a-In–Ga–Zn–O with cation ratio In:Ga:Zn = 4:2:3, O atom (bonded to 2 In, 1 Ga and 1 Zn; 3.25 Å from the defect) at an O vacancy with one H 3.7 Å away (charge -1; as H on metal; the missing O was bonded to 1 In, 1 Ga and 2 Zn; the metals nearest to the vacant site are Zn at 1.6 Å, In at 2.0 Å, In at 2.2 Å, Zn at 2.3 Å and Ga at 3.0 Å) | r²SCAN (remark: not checked against measurements; a learned potential made the glass; it may ionize in a larger cell; metals trap two of the electrons, and in HSE06 such forms are almost never as stable as charge +1; without the cell's charged background, about 0.2 eV higher per unit of positive charge; with the core hole its sign may differ) | O 1s binding energy shift in the initial-state approximation, relative to the O mean in the pristine film: 0.46 eV | change in the atom's initial-state O 1s binding energy on introducing the defect: -0.20 eV